- apatite-type Ba5V3O12Cl: r²SCAN electron DOS effective mass 17 m₀, N_C (300 K) 1.7e+21 cm⁻³, gap to the next-higher conduction band 0.00 eV, hole effective mass 15 m₀, density of states effective mass of holes 8.2 m₀, effective density of states in the valence band at room temperature 5.9e+20 cm⁻³
- CsNiCr2O8 in P-1: r²SCAN+U electron DOS effective mass 9.5 m₀, N_C (300 K) 7.3e+20 cm⁻³, energy separation to the next conduction band of the same spin 1.97 eV, exchange splitting between the conduction band minima of the two spin channels 1.40 eV, hole effective mass 3.7 m₀, density of states effective mass of holes 3.4 m₀
- (H3O)CF3SO3 in P2_1/c, no. 14: r²SCAN+rVV10 electron DOS effective mass 1.4 m₀, N_C (300 K) 4e+19 cm⁻³, gap to the next-higher conduction band 0.48 eV, hole effective mass 11 m₀, density of states effective mass of holes 14 m₀, effective density of states in the valence band at room temperature 1.3e+21 cm⁻³
- FrSbS2 in C2/c: r²SCAN+rVV10 electron DOS effective mass 1.2 m₀, N_C (300 K) 3.2e+19 cm⁻³, gap to the next-higher conduction band 0.15 eV, hole effective mass 3.3 m₀, density of states effective mass of holes 3.3 m₀, effective density of states in the valence band at room temperature 1.5e+20 cm⁻³
- At2Cl in C2: r²SCAN+rVV10 electron DOS effective mass 1.5 m₀, N_C (300 K) 4.7e+19 cm⁻³, gap to the next-higher conduction band 0.21 eV, hole effective mass 2.0 m₀, density of states effective mass of holes 6.7 m₀, effective density of states in the valence band at room temperature 4.4e+20 cm⁻³
- La2OBr3 in C2/m, no. 12: r²SCAN+rVV10 electron DOS effective mass 4.9 m₀, N_C (300 K) 2.7e+20 cm⁻³, gap to the next-higher conduction band 0.12 eV, hole effective mass 14 m₀, density of states effective mass of holes 12 m₀, effective density of states in the valence band at room temperature 1e+21 cm⁻³
- rutile-type ZrO2 in P4_2/mnm, no. 136: r²SCAN electron DOS effective mass 3.0 m₀, N_C (300 K) 1.3e+20 cm⁻³, gap to the next-higher conduction band 0.00 eV, hole effective mass 1.9 m₀, density of states effective mass of holes 2.0 m₀, effective density of states in the valence band at room temperature 6.8e+19 cm⁻³
- ordered MgTe0.75S0.25 in Pmm2, no. 25: r²SCAN+rVV10 electron DOS effective mass 0.28 m₀, N_C (300 K) 3.8e+18 cm⁻³, gap to the next-higher conduction band 0.89 eV, hole effective mass 0.66 m₀, density of states effective mass of holes 1.1 m₀, effective density of states in the valence band at room temperature 2.9e+19 cm⁻³
- Cs2PtBr4 in P4/mmm, no. 123: r²SCAN+rVV10 electron DOS effective mass 1.5 m₀, N_C (300 K) 4.5e+19 cm⁻³, gap to the next-higher conduction band 2.93 eV, hole effective mass 9.7 m₀, density of states effective mass of holes 12 m₀, effective density of states in the valence band at room temperature 9.9e+20 cm⁻³
- RbKGeBr4 in I4mm, no. 107: r²SCAN+rVV10 electron DOS effective mass 0.87 m₀, N_C (300 K) 2e+19 cm⁻³, gap to the next-higher conduction band 0.00 eV, hole effective mass 0.15 m₀, density of states effective mass of holes 0.59 m₀, effective density of states in the valence band at room temperature 1.1e+19 cm⁻³
- CaPdF4 in I4/mcm, no. 140: r²SCAN electron DOS effective mass 3.9 m₀, N_C (300 K) 1.9e+20 cm⁻³, gap to the next-higher conduction band 0.24 eV, hole effective mass 13 m₀, density of states effective mass of holes 15 m₀, effective density of states in the valence band at room temperature 1.4e+21 cm⁻³
- NaTl3Ce2S6 in C2/m: r²SCAN+rVV10 electron DOS effective mass 27 m₀, N_C (300 K) 3.5e+21 cm⁻³, gap to the next-higher conduction band 0.00 eV, hole effective mass 0.88 m₀, density of states effective mass of holes 0.99 m₀, effective density of states in the valence band at room temperature 2.5e+19 cm⁻³
- AcSF in P4/nmm, no. 129: r²SCAN electron DOS effective mass 0.48 m₀, N_C (300 K) 8.4e+18 cm⁻³, gap to the next-higher conduction band 1.43 eV, hole effective mass 1.4 m₀, density of states effective mass of holes 3.1 m₀, effective density of states in the valence band at room temperature 1.4e+20 cm⁻³
- Y2AlVO6 in P2_1/c, no. 14: r²SCAN+U electron DOS effective mass 18 m₀, N_C (300 K) 1.9e+21 cm⁻³, energy separation to the next conduction band of the same spin 0.00 eV, hole effective mass 9.1 m₀, density of states effective mass of holes 10 m₀, effective density of states in the valence band at room temperature 8.1e+20 cm⁻³
- KAu3Te2 in P-3m1, no. 164: r²SCAN+rVV10 electron DOS effective mass 0.69 m₀, N_C (300 K) 1.4e+19 cm⁻³, gap to the next-higher conduction band 1.52 eV, hole effective mass 0.41 m₀, density of states effective mass of holes 0.84 m₀, effective density of states in the valence band at room temperature 1.9e+19 cm⁻³
- La2ZnHfO6 in R-3, no. 148: r²SCAN electron DOS effective mass 7.2 m₀, N_C (300 K) 4.8e+20 cm⁻³, gap to the next-higher conduction band 0.07 eV, hole effective mass 1.3 m₀, density of states effective mass of holes 4.0 m₀, effective density of states in the valence band at room temperature 2e+20 cm⁻³